Compound, Symmetry, System, Theory, Remark, Result
TaPt4Zn3, "P4/mmm, no. 123", -, optB88-vdW, -, density of states within about 0.4 eV of the Fermi level 0.352 states/eV per atom
YSiO, R-3m, "(11-20) surface, 5.6 Å film", HSE06, -, calculated band gap 0.19 eV
La3PdGa3Ge2, "P-62m, no. 189", "(10-10) facet, 6.3 Å film", r2SCAN, -, work function 2.67 eV
Ta2Ti3C5, "Immm, no. 71", "(001) facet, 7.7 Å film", MS0, doubtful: it includes the strain energy of another functional's geometry, surface energy 3.59 J/m2
ZrTiPd, "P4/nmm, no. 129", -, r2SCAN, -, lattice constant a 3.190 Å; lattice constant c 10.62 Å
ScInAlN3, "P2/m, no. 10", "neutral indium vacancy (V_In) (site 2 of 2), 48-atom cell", rMS-RPBEl, -, calculated widest gap near the Fermi level 1.450 eV; calculated gap between filled and empty levels 0.000 eV
Ni3In, "P63/mmc, no. 194", "(10-10) facet, 4.6 Å film", PBEsol+SOC, -, surface energy 1.53 J/m2
ScRuSi, "P-62m, no. 189", "(10-10) facet, 11.9 Å film", PBEsol, -, work function 3.97 eV
Ni5Co5Cu, "Cm, no. 8", -, HSE06, -, magnetic moment 1.22 μB/atom
MoCu, "P4/mmm, no. 123", "substitutional tungsten impurity at the molybdenum site (W_Mo), 1 in 16", PET-OMat-S (machine-learned potential), -, substitution energy 0.29 eV
NbW4, "I4/m, no. 87", -, PBEsol+DMFT, -, calculated band gap 0.00 eV
Hf4NiGe4, C2/m, -, r2SCAN, -, density of states within about 0.4 eV of the Fermi level 0.420 states/eV per atom
ordered W2.5Mo2.5Ge3, "P1, no. 1", "neutral germanium vacancy (V_Ge) (next to 5 Mo and 5 W), 32-atom cell", PBEsol, -, density of states within about 0.4 eV of the Fermi level 0.597 states/eV per atom
Mn2PtAl3, P4/mmm, -, HSE06, -, density of states within about 0.4 eV of the Fermi level 0.298 states/eV per atom; spin polarisation near the Fermi level -22.67 %; largest spin moment on one atom 3.403 μB
Sr2AgCu3P4, "C222, no. 21", "substitutional nickel impurity at the copper site (Ni_Cu) (5-fold site), 1 in 9", r2SCAN, -, substitution energy -0.75 eV
CaInN, "P4/nmm, no. 129", "neutral calcium vacancy (V_Ca), 24-atom cell", LDA, -, density of states within about 0.4 eV of the Fermi level 0.289 states/eV per atom